1. Ti2WAl5 [Pmm2], +2% biaxial strain in the (001) plane, other dimensions held: PET-OMat-S (machine-learned potential) E_strain 10.09 meV/atom, half-trace of the in-plane stress tensor (compression negative) 4.913 GPa
2. PbZnO2 [P4/nmm], +2% biaxial strain in the (001) plane: DFT-PBEsol strain along the (001) plane normal -2.078 %
3. Ge1 Ni1 Pt1 Si1 [Pm]: DFT-PBEsol electronic DOS in a window of about ±0.2 eV centered on the Fermi energy 0.356 states/eV per atom
4. As1 Ga2 N1 [Cm]: PET-MAD-S 1.6 (machine-learned potential) E_form -0.24 eV/atom
5. Mo2 S3 Se1 [P3m1]: PBE+D3(BJ) wavenumber of the lowest-lying optical phonon at the Brillouin zone centre (negative if imaginary) 34.32 cm⁻¹
6. HfTiS2Se2, sheet, +1.6% uniaxial strain along a shortest lattice vector: DFT-PBE EA 5.38 eV
7. WZrS4 [P-6m2]: PBE+D3(BJ) wavenumber of the lowest-lying optical phonon at the Brillouin zone centre (negative if imaginary) 24.88 cm⁻¹
8. rutile-type zinc fluoride: DFT-r2SCAN calculated direct gap Eg,dir 4.200 eV [experimental value: band gap 7.0 eV]
9. B1 In1 N2 [P-6m2]: DFT (LDA) volume 14.2 Å3/atom
10. FeSi-type cobalt monogermanide, at 4 GPa: DFT (LDA) volume 11.5 Å3/atom
11. Ba2 Nb1 O6 Ti1 [P4/mmm]: DFT (LDA) total density of states (TDOS) at EF 0.208 states/eV per atom
12. Se6 Sn2 Ti1, two-dimensional structure, +3% uniaxial strain along a shortest lattice vector: LAK calculated electronic band gap 0.62 eV
13. GaAlN2 [P3m1], -0.5% biaxial strain in the (0001) plane: DFT-PBEsol volume 10.8 Å3/atom
14. Al1 Ga3 O6 [Cm], +3% biaxial strain in the (001) plane, other dimensions held: DFT (LDA) E_strain 22.34 meV/atom, half-trace of the in-plane stress tensor (compression negative) 11.31 GPa
15. Mo1 N4 Ta1 W2 [Amm2]: DFT-PBEsol volume 10.2 Å3/atom
16. Ba2Fe2OS2F2 [I4/mmm]: DFT-PBE calculated electronic band gap 0.00 eV
17. AlBAs2 [P-3m1]: DFT-PBEsol (remark: doubtful: it includes the strain energy of another functional's geometry) E_form 0.20 eV/atom
18. BaGeF6 [R-3m], +1.6% biaxial strain in the (0001) plane: DFT-PBE strain along the (0001) plane normal -0.808 %
19. Hf1 O4 Sn1 [Cmmm]: GW (G₀W₀@PBE) calculated direct gap Eg,dir 3.933 eV
20. Cd3 Mg1 O6 Zn2 [P31m]: DFT-HSE06 calculated electronic band gap 1.79 eV
21. ZrHf5N6 [C2/m]: r2SCAN+rVV10 volume 11.5 Å3/atom
22. N2 Nb1 Zr1 [P4/mmm], -1.5% biaxial strain in the (001) plane: DFT-PBEsol a 3.104 Å, cell parameter along the c axis 4.482 Å, calculated density 8.157 g/cc, mean distance to the closest neighbouring atom 2.195 Å, shortest Nb nearest-neighbour distance 2.195 Å, distance from niobium to the furthest atom in its first coordination sphere 2.241 Å
23. O5 Sn1 W1 [Pmn21], -3.6% uniaxial strain along [001]: PBE0@PBE calculated electronic band gap 3.13 eV
24. Al1 Ga1 N1 P1 [P3m1], +1% uniaxial strain along [0001]: DFT-r2SCAN calculated electronic band gap 0.00 eV